Crystal  Space group  System  Theory  Remark  Result  observed
In3NAs2  I-4m2  (100) facet, 4.1 Å film  GGA-PBEsol  -  electron affinity 4.4 eV  -
magnesia  -  (110) facet, 14.9 Å film  GGA-PBE  -  ionization potential 4.7 eV  MgO (Fm-3m): ionisation energy 6.7 eV (MIES)
GaAlNi2Na4F14  C2/m  -  GGA-PBEsol  not the ground state  computed band gap 1.3 eV  -
GaInSc2O6  R3  -  GGA-PBEsol  -  lattice constant a 5.301 Å; lattice constant c 14.00 Å  -